tetragonal Cr5 Pd2 V1 in P-4m2 by HSE06 hybrid DFT -> cell volume per atom 12 Å³/atom
trigonal Ag8 Cu1 In5 in P3m1, Zn-for-Ag substitution (Zn_Ag) (site 6 of 8), x_Zn = 12.5% by DFT (PBEsol) -> average DOS within approximately ±0.4 eV of the Fermi level 0.330 states/eV per atom
MoPAs in C2/m, Te substituting for P, 1 in 12 by vdW-DF3-opt2 (remark: doubtful: it includes the strain energy of another functional's geometry) -> substitution energy E_sub 1.8 eV
tetragonal La1 Si1 Zr1 in P4/nmm by DFT (PBEsol) -> cell volume per atom 24 Å³/atom
orthorhombic O3 Pb1 Zr1 in Imma, neutral O interstitial (O_i), calculated in a cell of 30 atoms by HISS (remark: doubtful) -> calculated largest energy gap near the Fermi level 1.960 eV
hexagonal Cu5 Si1 in P-62m, neutral Si vacancy (V_Si), calculated in a cell of 36 atoms by r2SCAN meta-GGA -> average DOS within approximately ±0.4 eV of the Fermi level 0.291 states/eV per atom
hexagonal C2 Ga1 Ge1 Sc4 in P-6m2 by DFT (PBEsol) -> ΔE_f -0.6 eV per atom
monoclinic Ge1 S5 Sc6 in C2/m by r2SCAN meta-GGA -> bulk modulus 99 GPa
tetragonal Br2 Ca3 Cu2 O4 in I4/mmm, 2D form, 1-layer slab by r2SCAN+D3(BJ)-ATM -> average DOS within approximately ±0.2 eV of the Fermi level 0.139 states/eV per atom
orthorhombic Ni5 Si1 in Cmmm, (0 1 0)-oriented surface, d_slab = 10.2 Å by DFT (PBEsol) -> surface energy σ 2.6 J/m^2
trigonal In3 Pt2 in P-3m1, Tl-for-In substitution (Tl_In) (11-fold site), substituted fraction x = 1/18 by r2SCAN meta-GGA -> average DOS within approximately ±0.4 eV of the Fermi level 0.242 states/eV per atom
cubic Cu1 F6 Na1 Rb2 in Fm-3m by HSE06 hybrid DFT -> maximum local spin moment 1.241 μB
hexagonal Ni2 Si1 Zr1 in P63/mmc, (10-10)-oriented surface, d_slab = 10.2 Å by MACE-MPA-0 (machine-learned potential) -> surface energy σ 2.4 J/m^2
monoclinic Al6 Ti1 in C2/m, neutral Al vacancy (V_Al) (next to 12 Al), 56-site supercell, μ_Ti at the Ti-rich limit by vdW-DF-C09 (remark: doubtful: it includes the strain energy of another functional's geometry) -> defect formation energy 0.7 eV
rhombohedral Br6 In2 K1 Sc1 in R3, neutral Br vacancy (V_Br) (site 1 of 2), calculated in a cell of 30 atoms by MS0 -> maximum local spin moment 0.173 μB
tetragonal Ag1 Ge2 Hf1 in P4/nmm, (1 0 0)-oriented surface, d_slab = 5.8 Å by r2SCAN meta-GGA -> average DOS within approximately ±0.2 eV of the Fermi level 0.547 states/eV per atom